DFT results

## Ga4PSb3 [Cm], -0.8% biaxial strain in the (001) plane
CHGNet 0.3.0 (machine-learned potential) results
cell volume per atom: 26.9 Å³/atom

## K2Na2SSe [P4mm]
HSE results
calculated minimum direct energy gap: 3.187 eV
median of the optical transition energies: 6.907 eV

## Zn5CdO6 [P31m]
HSE results
calculated minimum direct energy gap: 2.123 eV

## Ru6Mo2CrSi3 [Immm]
DFT-LDA results
remark: doubtful: it includes the strain energy of another functional's geometry
formation enthalpy: -0.19 eV per atom